Simulation summary

Calculations on Sc3As2S (P-3m1) with PET-MAD-S 1.6 (machine-learned potential) yield a shear modulus (Hill average) of 58.60 GPa, a Young's modulus (Hill average) of 143.0 GPa, an elastic constant C11 of 161.6 GPa, an elastic constant C12 of 42.89 GPa, an elastic constant C13 of 53.96 GPa and an elastic constant C33 of 142.5 GPa.

With DFT (PBEsol), we obtain for Ba2Sr6Au (Fm-3m) a shear modulus (Hill average) of 6.09 GPa, a Young's modulus (Hill average) of 15.96 GPa, an elastic constant C11 of 18.26 GPa, an elastic constant C12 of 11.80 GPa, an elastic constant C44 of 9.31 GPa and a Poisson's ratio (Hill average) of 0.309.

Calculations on Mn2VB4 (P1) with SevenNet-0 (machine-learned potential) yield a shear modulus (Hill average) of 92.98 GPa, a Young's modulus (Hill average) of 243.2 GPa, a highest zone-centre vibration of the computed cell of 765.7 cm⁻¹, an energy of mixing from Mn3B4 and V3B4 in the Immm structure of -15.56 meV/atom, a Poisson's ratio (Hill average) of 0.308 and a longitudinal speed of sound in a polycrystal of 7.486 km/s.

With PET-OMat-S (machine-learned potential), we obtain for Pt2Co3Ru3Al8 (I4/mmm) a shear modulus (Hill average) of 94.22 GPa, a Young's modulus (Hill average) of 242.2 GPa, a highest zone-centre vibration of the computed cell of 406.6 cm⁻¹, an energy of mixing from PtCo3Al4 and PtRu3Al4 in the P4/mmm structure of -16.91 meV/atom, a Poisson's ratio (Hill average) of 0.285 and a longitudinal speed of sound in a polycrystal of 6.036 km/s.

Calculations on Ta5Nb4Ru (P4/mmm) with PET-MAD-S 1.6 (machine-learned potential) yield a shear modulus (Hill average) of 46.60 GPa, a Young's modulus (Hill average) of 125.8 GPa, an elastic constant C11 of 207.7 GPa, an elastic constant C12 of 120.4 GPa, an elastic constant C13 of 102.1 GPa and an elastic constant C33 of 198.9 GPa.

With PET-MAD-S 1.6+D3(BJ) (machine-learned potential), we obtain for Cu4CdHgSn2Te8 (Amm2) a shear modulus (Hill average) of 15.50 GPa, a Young's modulus (Hill average) of 42.08 GPa, a highest zone-centre vibration of the computed cell of 189.8 cm⁻¹, an energy of mixing from Cu2CdSnTe4 and Cu2HgSnTe4 in the I-42m structure of -0.134 meV/atom, a Poisson's ratio (Hill average) of 0.357 and a longitudinal speed of sound in a polycrystal of 3.314 km/s.

Calculations on Sc6PtS2 (P-62m) with SevenNet-0 (machine-learned potential) yield a shear modulus (Hill average) of 31.87 GPa, a Young's modulus (Hill average) of 86.86 GPa, an elastic constant C11 of 133.8 GPa, an elastic constant C12 of 81.90 GPa, an elastic constant C13 of 87.72 GPa and an elastic constant C33 of 178.2 GPa.

Calculations on ScRu2CoGa4 (R-3m) with PET-OMat-S (machine-learned potential) yield a shear modulus (Hill average) of 40.89 GPa, a Young's modulus (Hill average) of 111.2 GPa, an elastic constant C11 of 221.2 GPa, an elastic constant C12 of 127.9 GPa, an elastic constant C13 of 104.8 GPa and an elastic constant C33 of 136.3 GPa.

Calculations on Ni2AuSn2 (P3m1) with SevenNet-0 (machine-learned potential) yield a shear modulus (Hill average) of 18.10 GPa, a Young's modulus (Hill average) of 51.69 GPa, an elastic constant C11 of 141.7 GPa, an elastic constant C12 of 116.6 GPa, an elastic constant C13 of 94.16 GPa and an elastic constant C33 of 182.4 GPa.

With SevenNet-l3i5 (machine-learned potential), we obtain for ordered LaP0.8As0.2 (Immm) a shear modulus (Hill average) of 36.79 GPa, a Young's modulus (Hill average) of 94.37 GPa, a Poisson's ratio (Hill average) of 0.283, a longitudinal speed of sound in a polycrystal of 4.789 km/s, a transverse speed of sound in a polycrystal of 2.636 km/s and an elastic Debye temperature of 288.0 K.

Calculations on NbRu6Al5 (Immm) with MACE-MPA-0 (machine-learned potential) yield a shear modulus (Hill average) of 120.7 GPa, a Young's modulus (Hill average) of 305.1 GPa, a Poisson's ratio (Hill average) of 0.264, a longitudinal speed of sound in a polycrystal of 6.791 km/s, a transverse speed of sound in a polycrystal of 3.845 km/s and an elastic Debye temperature of 526.4 K.

With MACE-MPA-0 (machine-learned potential), we obtain for Ga4B2As3Sb3 (P3m1) a shear modulus (Hill average) of 23.22 GPa, a Young's modulus (Hill average) of 61.72 GPa, an elastic constant C11 of 80.31 GPa, an elastic constant C12 of 40.62 GPa, an elastic constant C13 of 45.31 GPa and an elastic constant C33 of 133.3 GPa.

Calculations on MgZnSe2 (Pna21) with PET-OMat-S (machine-learned potential) yield a shear modulus (Hill average) of 20.43 GPa, a Young's modulus (Hill average) of 53.88 GPa, a Poisson's ratio (Hill average) of 0.319, a longitudinal speed of sound in a polycrystal of 4.347 km/s, a transverse speed of sound in a polycrystal of 2.242 km/s and an elastic Debye temperature of 254.6 K.

With DFT (PBEsol), we obtain for Ba2Mg2BiSbH2 (P21/m) a shear modulus (Hill average) of 24.06 GPa, a Young's modulus (Hill average) of 58.48 GPa, a Poisson's ratio (Hill average) of 0.215, a longitudinal speed of sound in a polycrystal of 3.477 km/s, a transverse speed of sound in a polycrystal of 2.094 km/s and an elastic Debye temperature of 236.4 K.

Calculations on Mg2Cd2Te3Se (C2) with MACE-MPA-0 (machine-learned potential) yield a shear modulus (Hill average) of 12.90 GPa, a Young's modulus (Hill average) of 34.47 GPa, a highest zone-centre vibration of the computed cell of 247.3 cm⁻¹, an energy of mixing from MgCdSe2 and MgCdTe2 in the I-42d structure of 5.327 meV/atom, a Poisson's ratio (Hill average) of 0.336 and a longitudinal speed of sound in a polycrystal of 3.397 km/s.

With PET-OMAD-S (machine-learned potential), we obtain for CdGePAs (I2_12_12_1) a shear modulus (Hill average) of 30.03 GPa, a Young's modulus (Hill average) of 78.09 GPa, a Poisson's ratio (Hill average) of 0.300, a longitudinal speed of sound in a polycrystal of 4.524 km/s, a transverse speed of sound in a polycrystal of 2.416 km/s and an elastic Debye temperature of 280.6 K.